With DFT-r2SCAN, we obtain for Tb2RhAl3 (P6_3/mmc, no. 194) a bulk modulus of 102 GPa.

Calculations on Ca2HoTaO6 (P21/c) with r2SCANh, of the electrons alone, at long wavelengths yield a double refraction of 0.022 and a n of 1.975.

With G0W0 from HSE06 with spin-orbit coupling, we obtain for AgPSe (Pnma) an E_inv (G0W0, negative for inverted bands) of 0.28 eV and a class margin from G₀W₀ quasiparticle energies of 0.28 eV.

Calculations on the Y2InSn3 (010) surface (Cmmm, no. 65) with DFT-r2SCAN yield a vacuum work function of 3.56 eV.

Calculations on SrBON (P21/c) with DFT-HSE06 yield a calculated E_g (direct) of 4.81 eV and a bandgap calculated with spin–orbit coupling (SOC) of 4.77 eV.

With vdW-DF-cx, we obtain for δ-Pd2Al3 a net magnetization of 0.00 μ_B/atom.

With DFT-HSE06, we obtain for LaBi2O4I (P4/mmm, no. 123) a calculated E_g (direct) of 2.42 eV, a density ρ of 7.96 g cm⁻³ and an energy above the lowest-energy combination of other phases of -50 meV atom⁻¹.

Calculations on BaIn2P2 (P2_1/m, no. 11) with G0W0 from r2SCAN (with r2SCAN's spin-orbit coupling added) yield a minimum vertical band gap from one-shot GW with spin-orbit coupling of 1.02 eV and a calculated difference between the direct and fundamental band gaps (G0W0+SOC) of 0.00 eV.

Calculations on Mn3V2O8 (Cmce) (gap: own, wavelength: 496, thickness: 200) with r2SCAN+U with independent particles and r2SCAN+U's gap, where absorption reaches 1 per μm (remark: by direct transitions alone, 0.07 eV above the indirect gap) yield an optical absorption edge taken at α = 1 μm⁻¹ of 2.09 eV.

With r2SCAN, with independent particles, we obtain for Sr2Mn2CuAs2O2 (I-4m2, no. 119) a film k at 193 nm of 1.51, an optical constant n of the film at a wavelength of 193 nm of 1.70 and a film thickness required to reach an optical density of 3 at 193 nm of 71 nm.

Calculations on Ti3Nb2C4 (C2/m, no. 12) with DFT-r2SCAN yield a density ρ of 5.98 g cm⁻³, an energy above the lowest-energy combination of other phases of 4 meV atom⁻¹, a cohesive energy E_c of 7.24 eV/atom and a DOS(E_F) of 0.31 per eV per atom.

Calculations on ordered CdGeAs0.5P1.5 (C2, no. 5) with derived from AMSET without the carriers' screening of phonons (r2SCAN's bands fitted to HSE06's, with spin-orbit coupling), and from the phonons' Boltzmann equation (r2SCAN) yield a dimensionless figure of merit at 600 K, optimized over hole concentration, with the phonon thermal conductivity scaled from 300 K of 0.263.